We ran r²SCAN on tetragonal RhNiSc4 [I422] and found that its net magnetization is 0.23 μB/atom.